Simulation summary

RbAlH4 (space group I-4m2) | MACE-MPA-0+D3(BJ) (machine-learned potential) | volume: 16.1 Å³ per atom